| crystal | case | method | remark | O 1s XPS binding energy referred to the vacuum level of the surface before adsorption and calibrated to a single measured peak [eV] | O 1s core-level shift with respect to the substrate line [eV] | initial-state contribution to the O 1s core-level shift relative to the substrate peak [eV] | screening component of the substrate-referenced oxygen 1s binding-energy shift [eV] |
|---|---|---|---|---|---|---|---|
| α-cristobalite SiO2(101) with 4.9 single silanols per nm² | surface O atom (bonded to Si, and to Si of the adsorbate; 0.3 Å below the adsorbate-free surface's top heavy atom) beside the adsorbed product of the step O-SiMe3* + O3 → O-SiMe2(CH2-OOOH)* (earlier: SiMe3(NMe2) binds at O-H and loses NMe2 as HNMe2), coverage 0.61 per nm² | r²SCAN ΔSCF on r²SCAN+rVV10 geometries | its lab check passed, but had no case like this; the product may have lower forms | 537.61 | -0.36 | -0.21 | -0.15 |